Computed values

Compound, Symmetry, Functional, Formation energy from the elements [eV per atom]
hexagonal Zr6ZnGa2, P-62m, r2SCAN, -0.37
hexagonal La3Mg3Ir2Pd, P-62m, r2SCAN, -0.67
half-Heusler DyAuPb, -, r2SCAN, -0.83
rhombohedral Y8SiP3Se4, R-3m, r2SCAN, -1.93
orthorhombic La5C2Br9, Pnma, r2SCAN+rVV10, -1.93
monoclinic TbY3S6, P21/m, r2SCAN, -2.40
hexagonal LaRuZn, P-62m, r2SCAN, -0.25
tetragonal SrZrN2, I41/amd, r2SCAN, -1.35
ScPd4In3, I4/mmm, r2SCAN, -0.73
hexagonal TaNi6Al, P63/mmc, r2SCAN, -0.40
orthorhombic Sc2NiIrIn4, Amm2, r2SCAN, -0.50
monoclinic La2IrZn, P21/m, r2SCAN, -0.60
SrMg3SnN4, Cm, r2SCAN, -0.74
SnSiP, Cmcm, r2SCAN+rVV10, -0.04
orthorhombic Mg2AlO2(BO3), Pbam, r2SCAN, -3.02
RhPt3, Pmmm, r2SCAN, -0.02
La2NiIr2, Immm, r2SCAN, -0.62
Rb2Pd4U6S17, P4/mnc, r2SCAN, -1.47
orthorhombic La4Ni3Cu, Pmm2, r2SCAN, -0.23
TaV2AuN, P4/mmm, r2SCAN, -0.70
Mg2Pd2CuZn5, P4/mbm, r2SCAN, -0.28
hexagonal divanadium phosphide, P-62m, r2SCAN, -0.85
rhombohedral Cs2NaSbF6, R-3m, r2SCAN, -2.77
tetragonal Ca2MnRh3As4, P-4m2, r2SCAN, -0.80